{"formula": "tetragonal Ru4CeB4", "sg": "No. 142", "xc": "r²SCAN", "unscreened plasma frequency [eV]": 1.16, "vF,rms [×10⁵ m/s]": 2.08, "resistivity–mean free path product (ρλ) [×10⁻¹⁶ Ω m²]": 91.1, "ωp,min [eV]": 1.04, "largest principal plasma frequency [eV]": 1.38, "ρ0λ along the best axis [×10⁻¹⁶ Ω m²]": 81.8}
{"formula": "tetragonal AlAg2Pd2", "sg": "No. 139", "xc": "r²SCAN", "unscreened plasma frequency [eV]": 6.70, "vF,rms [×10⁵ m/s]": 10.9, "resistivity–mean free path product (ρλ) [×10⁻¹⁶ Ω m²]": 12.8, "ωp,min [eV]": 6.22, "largest principal plasma frequency [eV]": 7.58, "ρ0λ along the best axis [×10⁻¹⁶ Ω m²]": 11.0}
{"formula": "Y3Ni3Al8", "sg": "C2/m", "xc": "r²SCAN", "unscreened plasma frequency [eV]": 2.93, "vF,rms [×10⁵ m/s]": 3.78, "resistivity–mean free path product (ρλ) [×10⁻¹⁶ Ω m²]": 23.2, "ωp,min [eV]": 2.41, "largest principal plasma frequency [eV]": 3.67, "ρ0λ along the best axis [×10⁻¹⁶ Ω m²]": 14.8}
{"formula": "tetragonal Hf2Si", "sg": "No. 140", "xc": "r²SCAN", "unscreened plasma frequency [eV]": 3.53, "vF,rms [×10⁵ m/s]": 4.73, "resistivity–mean free path product (ρλ) [×10⁻¹⁶ Ω m²]": 20.6, "ωp,min [eV]": 2.80, "largest principal plasma frequency [eV]": 4.66, "ρ0λ along the best axis [×10⁻¹⁶ Ω m²]": 12.3}
{"formula": "Ba2AgAl3Sn4", "sg": "P-4m2", "xc": "r²SCAN", "unscreened plasma frequency [eV]": 4.32, "vF,rms [×10⁵ m/s]": 7.91, "resistivity–mean free path product (ρλ) [×10⁻¹⁶ Ω m²]": 25.0, "ωp,min [eV]": 1.43, "largest principal plasma frequency [eV]": 5.19, "ρ0λ along the best axis [×10⁻¹⁶ Ω m²]": 18.0}
{"formula": "hexagonal In3AuRh2Mg3", "sg": "No. 189", "xc": "r²SCAN", "unscreened plasma frequency [eV]": 4.33, "vF,rms [×10⁵ m/s]": 5.71, "resistivity–mean free path product (ρλ) [×10⁻¹⁶ Ω m²]": 16.6, "ωp,min [eV]": 3.79, "largest principal plasma frequency [eV]": 4.58, "ρ0λ along the best axis [×10⁻¹⁶ Ω m²]": 16.0}
{"formula": "orthorhombic GaNi14Co", "sg": "No. 38", "xc": "r²SCAN", "unscreened plasma frequency [eV]": 4.94, "vF,rms [×10⁵ m/s]": 2.99, "resistivity–mean free path product (ρλ) [×10⁻¹⁶ Ω m²]": 8.52, "ωp,min [eV]": 4.59, "largest principal plasma frequency [eV]": 5.12, "ρ0λ along the best axis [×10⁻¹⁶ Ω m²]": 7.43}
{"formula": "tetragonal Ni2Mn3", "sg": "No. 123", "xc": "r²SCAN", "unscreened plasma frequency [eV]": 4.45, "vF,rms [×10⁵ m/s]": 5.00, "resistivity–mean free path product (ρλ) [×10⁻¹⁶ Ω m²]": 14.4, "ωp,min [eV]": 3.91, "largest principal plasma frequency [eV]": 4.69, "ρ0λ along the best axis [×10⁻¹⁶ Ω m²]": 12.5}
{"formula": "tetragonal Rh3FeLa2As4", "sg": "No. 115", "xc": "r²SCAN", "unscreened plasma frequency [eV]": 2.09, "vF,rms [×10⁵ m/s]": 2.78, "resistivity–mean free path product (ρλ) [×10⁻¹⁶ Ω m²]": 36.6, "ωp,min [eV]": 1.05, "largest principal plasma frequency [eV]": 2.45, "ρ0λ along the best axis [×10⁻¹⁶ Ω m²]": 28.3}
{"formula": "Co2RuZnN", "sg": "P4/mmm", "xc": "r²SCAN", "unscreened plasma frequency [eV]": 2.66, "vF,rms [×10⁵ m/s]": 2.53, "resistivity–mean free path product (ρλ) [×10⁻¹⁶ Ω m²]": 19.2, "ωp,min [eV]": 2.56, "largest principal plasma frequency [eV]": 2.85, "ρ0λ along the best axis [×10⁻¹⁶ Ω m²]": 16.6}
{"formula": "orthorhombic Ga3Fe5", "sg": "No. 65", "xc": "r²SCAN", "unscreened plasma frequency [eV]": 5.38, "vF,rms [×10⁵ m/s]": 6.27, "resistivity–mean free path product (ρλ) [×10⁻¹⁶ Ω m²]": 12.9, "ωp,min [eV]": 5.25, "largest principal plasma frequency [eV]": 5.48, "ρ0λ along the best axis [×10⁻¹⁶ Ω m²]": 12.4}
{"formula": "cubic MnW3", "sg": "No. 223", "xc": "r²SCAN", "unscreened plasma frequency [eV]": 2.22, "vF,rms [×10⁵ m/s]": 2.12, "resistivity–mean free path product (ρλ) [×10⁻¹⁶ Ω m²]": 24.7}
{"formula": "monoclinic Ag9Ti", "sg": "No. 12", "xc": "r²SCAN", "unscreened plasma frequency [eV]": 3.13, "vF,rms [×10⁵ m/s]": 4.03, "resistivity–mean free path product (ρλ) [×10⁻¹⁶ Ω m²]": 22.1, "ωp,min [eV]": 2.97, "largest principal plasma frequency [eV]": 3.29, "ρ0λ along the best axis [×10⁻¹⁶ Ω m²]": 20.7}
{"formula": "ZrSb", "sg": "P213", "xc": "r²SCAN", "unscreened plasma frequency [eV]": 3.74, "vF,rms [×10⁵ m/s]": 5.23, "resistivity–mean free path product (ρλ) [×10⁻¹⁶ Ω m²]": 19.4}
{"formula": "monoclinic PtCo5La12", "sg": "No. 12", "xc": "r2SCAN+rVV10", "unscreened plasma frequency [eV]": 2.65, "vF,rms [×10⁵ m/s]": 3.01, "resistivity–mean free path product (ρλ) [×10⁻¹⁶ Ω m²]": 22.8, "ωp,min [eV]": 2.03, "largest principal plasma frequency [eV]": 2.92, "ρ0λ along the best axis [×10⁻¹⁶ Ω m²]": 19.4}
{"formula": "V4CrFe", "sg": "P4/mmm", "xc": "r²SCAN", "unscreened plasma frequency [eV]": 5.12, "vF,rms [×10⁵ m/s]": 4.34, "resistivity–mean free path product (ρλ) [×10⁻¹⁶ Ω m²]": 8.69, "ωp,min [eV]": 3.86, "largest principal plasma frequency [eV]": 5.64, "ρ0λ along the best axis [×10⁻¹⁶ Ω m²]": 7.01}
{"formula": "monoclinic Mg2Y6C", "sg": "No. 12", "xc": "r²SCAN", "unscreened plasma frequency [eV]": 1.00, "vF,rms [×10⁵ m/s]": 1.73, "resistivity–mean free path product (ρλ) [×10⁻¹⁶ Ω m²]": 91.9, "ωp,min [eV]": 0.77, "largest principal plasma frequency [eV]": 1.25, "ρ0λ along the best axis [×10⁻¹⁶ Ω m²]": 64.0}
{"formula": "orthorhombic Ga2CoGd", "sg": "No. 65", "xc": "r²SCAN", "unscreened plasma frequency [eV]": 1.74, "vF,rms [×10⁵ m/s]": 1.92, "resistivity–mean free path product (ρλ) [×10⁻¹⁶ Ω m²]": 35.2, "ωp,min [eV]": 1.11, "largest principal plasma frequency [eV]": 2.38, "ρ0λ along the best axis [×10⁻¹⁶ Ω m²]": 20.7}
{"formula": "tetragonal AgMnCaP", "sg": "No. 129", "xc": "r²SCAN", "unscreened plasma frequency [eV]": 2.91, "vF,rms [×10⁵ m/s]": 3.26, "resistivity–mean free path product (ρλ) [×10⁻¹⁶ Ω m²]": 23.8, "ωp,min [eV]": 1.79, "largest principal plasma frequency [eV]": 3.34, "ρ0λ along the best axis [×10⁻¹⁶ Ω m²]": 20.7}
{"formula": "Cs5Cd2Tl11", "sg": "Amm2", "xc": "r²SCAN", "unscreened plasma frequency [eV]": 2.09, "vF,rms [×10⁵ m/s]": 5.28, "resistivity–mean free path product (ρλ) [×10⁻¹⁶ Ω m²]": 69.9, "ωp,min [eV]": 0.51, "largest principal plasma frequency [eV]": 3.50, "ρ0λ along the best axis [×10⁻¹⁶ Ω m²]": 26.5}
{"formula": "NbZn", "sg": "P4/mmm", "xc": "r²SCAN", "unscreened plasma frequency [eV]": 5.80, "vF,rms [×10⁵ m/s]": 6.81, "resistivity–mean free path product (ρλ) [×10⁻¹⁶ Ω m²]": 10.3, "ωp,min [eV]": 3.44, "largest principal plasma frequency [eV]": 6.67, "ρ0λ along the best axis [×10⁻¹⁶ Ω m²]": 8.02}
{"formula": "YbPd3B", "sg": "Pm-3m", "xc": "r²SCAN", "unscreened plasma frequency [eV]": 3.18, "vF,rms [×10⁵ m/s]": 1.79, "resistivity–mean free path product (ρλ) [×10⁻¹⁶ Ω m²]": 12.5}
{"formula": "Sr2AgZn7", "sg": "P-4m2", "xc": "r²SCAN", "unscreened plasma frequency [eV]": 5.31, "vF,rms [×10⁵ m/s]": 6.62, "resistivity–mean free path product (ρλ) [×10⁻¹⁶ Ω m²]": 12.5, "ωp,min [eV]": 4.41, "largest principal plasma frequency [eV]": 5.71, "ρ0λ along the best axis [×10⁻¹⁶ Ω m²]": 10.4}
{"formula": "orthorhombic Sn2Ga2Y", "sg": "No. 63", "xc": "r²SCAN", "unscreened plasma frequency [eV]": 5.37, "vF,rms [×10⁵ m/s]": 7.80, "resistivity–mean free path product (ρλ) [×10⁻¹⁶ Ω m²]": 14.3, "ωp,min [eV]": 4.18, "largest principal plasma frequency [eV]": 5.97, "ρ0λ along the best axis [×10⁻¹⁶ Ω m²]": 12.2}
{"formula": "orthorhombic CoMoAs", "sg": "No. 62", "xc": "r²SCAN", "unscreened plasma frequency [eV]": 1.88, "vF,rms [×10⁵ m/s]": 2.67, "resistivity–mean free path product (ρλ) [×10⁻¹⁶ Ω m²]": 38.9, "ωp,min [eV]": 1.85, "largest principal plasma frequency [eV]": 1.92, "ρ0λ along the best axis [×10⁻¹⁶ Ω m²]": 36.6}
{"formula": "tetragonal ZnAu3Ba2Sb4", "sg": "No. 115", "xc": "r2SCAN+rVV10", "unscreened plasma frequency [eV]": 3.99, "vF,rms [×10⁵ m/s]": 8.40, "resistivity–mean free path product (ρλ) [×10⁻¹⁶ Ω m²]": 28.2, "ωp,min [eV]": 1.90, "largest principal plasma frequency [eV]": 4.69, "ρ0λ along the best axis [×10⁻¹⁶ Ω m²]": 20.9}
{"formula": "cubic Ir2NiS4", "sg": "No. 227", "xc": "r²SCAN", "unscreened plasma frequency [eV]": 1.48, "vF,rms [×10⁵ m/s]": 1.82, "resistivity–mean free path product (ρλ) [×10⁻¹⁶ Ω m²]": 43.2}
{"formula": "monoclinic RhGeTe4", "sg": "No. 12", "xc": "r2SCAN+rVV10", "unscreened plasma frequency [eV]": 3.93, "vF,rms [×10⁵ m/s]": 5.97, "resistivity–mean free path product (ρλ) [×10⁻¹⁶ Ω m²]": 20.1, "ωp,min [eV]": 3.28, "largest principal plasma frequency [eV]": 4.30, "ρ0λ along the best axis [×10⁻¹⁶ Ω m²]": 17.1}
{"formula": "tetragonal PtCaAs", "sg": "No. 109", "xc": "r²SCAN", "unscreened plasma frequency [eV]": 3.14, "vF,rms [×10⁵ m/s]": 4.71, "resistivity–mean free path product (ρλ) [×10⁻¹⁶ Ω m²]": 24.6, "ωp,min [eV]": 2.07, "largest principal plasma frequency [eV]": 3.55, "ρ0λ along the best axis [×10⁻¹⁶ Ω m²]": 19.5}
{"formula": "monoclinic AlCu11Y", "sg": "No. 12", "xc": "r²SCAN", "unscreened plasma frequency [eV]": 5.13, "vF,rms [×10⁵ m/s]": 6.15, "resistivity–mean free path product (ρλ) [×10⁻¹⁶ Ω m²]": 12.3, "ωp,min [eV]": 4.40, "largest principal plasma frequency [eV]": 5.48, "ρ0λ along the best axis [×10⁻¹⁶ Ω m²]": 11.0}
{"formula": "tetragonal Pt4Ca2GeSb3", "sg": "No. 115", "xc": "r²SCAN", "unscreened plasma frequency [eV]": 4.61, "vF,rms [×10⁵ m/s]": 5.89, "resistivity–mean free path product (ρλ) [×10⁻¹⁶ Ω m²]": 14.8, "ωp,min [eV]": 3.74, "largest principal plasma frequency [eV]": 4.99, "ρ0λ along the best axis [×10⁻¹⁶ Ω m²]": 12.9}
{"formula": "tetragonal ZnAuCaSi2", "sg": "No. 119", "xc": "r²SCAN", "unscreened plasma frequency [eV]": 5.07, "vF,rms [×10⁵ m/s]": 9.28, "resistivity–mean free path product (ρλ) [×10⁻¹⁶ Ω m²]": 18.6, "ωp,min [eV]": 4.52, "largest principal plasma frequency [eV]": 5.33, "ρ0λ along the best axis [×10⁻¹⁶ Ω m²]": 17.6}